Simulation summary

amorphous form of InGaZnO₄, O atom (neighbours Ga at 1.89 Å (which has 4 O), Zn at 2.05 Å (3 O), In at 2.18 Å (6 O), Zn at 2.23 Å (4 O); 3.64 Å from the defect) at an O vacancy holding one H (charge +1; as H on metal; the missing O was bonded to 2 Ga and 1 Zn; nearest metals Ga at 1.8 Å, Zn at 2.0 Å, Ga at 2.8 Å, Zn at 3.2 Å and In at 3.3 Å) by r2SCAN (remark: not checked against measurements; a learned potential made the glass; without the cell's charged background, about 0.2 eV higher per unit of positive charge; with the core hole its sign may differ) -> initial-state O 1s binding-energy shift (relative to its element's mean in the defect-free film) 0.53 eV, initial-state O 1s binding-energy shift (relative to the same atom without the defect) 0.60 eV